GFN1-xTB (tight binding) gives WMo3S4Se4 in P3m1 (+5.4% shear strain between [11-20] and [1-100]) an energy relative to the unstrained cell of 9.962 meV/atom and a shear stress of 3.192 GPa. PET-OMat-S+D3(BJ) (machine-learned potential) gives 2H-SnS2 in P-3m1 (-2.4% biaxial strain in the (0001) plane, other dimensions held) an energy relative to the unstrained cell of 14.99 meV/atom and a mean in-plane stress, positive in tension of -4.589 GPa. SevenNet-0 (machine-learned potential) gives Sc2InN3 in I4/mmm (-2.25% uniaxial strain along [001], other dimensions held) an energy relative to the unstrained cell of 6.671 meV/atom and a uniaxial stress, positive in tension of -8.251 GPa. GGA-PBE predicts that TiHfSr2O6 in I4/m, tetragonal (+0.75% biaxial strain in the (001) plane) has an energy relative to the unstrained cell of 1.102 meV/atom and a mean in-plane stress, positive in tension of 2.098 GPa. PET-OMAD-S (machine-learned potential) predicts that rhombohedral KNbO3 in R3m (+0.8% biaxial strain in the (0001) plane) has an energy relative to the unstrained cell of 1.403 meV/atom and a mean in-plane stress, positive in tension of 2.124 GPa. PET-MAD-S 1.6 (machine-learned potential) predicts that AlNbTiC in P-3m1, trigonal (+1.5% biaxial strain in the (0001) plane, other dimensions held) has an energy relative to the unstrained cell of 7.324 meV/atom and a mean in-plane stress, positive in tension of 5.309 GPa. rigid-ion Morse (force field) gives ilmenite NiTiO3 in R-3 (-2.4% uniaxial strain along [1-100]) an energy relative to the unstrained cell of 5.260 meV/atom and a uniaxial stress, positive in tension of -6.843 GPa. GGA-PBEsol predicts that Au5Ag3 in I4/mmm, tetragonal (+1% biaxial strain in the (110) plane) has an energy relative to the unstrained cell of 0.851 meV/atom and a mean in-plane stress, positive in tension of 0.829 GPa. SevenNet-0 (machine-learned potential) gives SnTi2Ba3O9 in Cmmm, orthorhombic (+0.75% biaxial strain in the (010) plane) an energy relative to the unstrained cell of 1.491 meV/atom and a mean in-plane stress, positive in tension of 2.306 GPa. LDA predicts that GeSb2S4 in R3m, rhombohedral (+3% uniaxial strain along [11-20]) has an energy relative to the unstrained cell of 4.489 meV/atom and a uniaxial stress, positive in tension of 2.220 GPa. PET-MAD-S 1.6 (machine-learned potential) predicts that AlBN2 in Cm, monoclinic (+1.6% biaxial strain in the (100) plane, other dimensions held) has an energy relative to the unstrained cell of 11.02 meV/atom and a mean in-plane stress, positive in tension of 11.94 GPa. MEAM (force field) gives CuCo in P-6m2, hexagonal (+2.25% biaxial strain in the (10-10) plane, other dimensions held) an energy relative to the unstrained cell of 14.79 meV/atom and a mean in-plane stress, positive in tension of 8.531 GPa.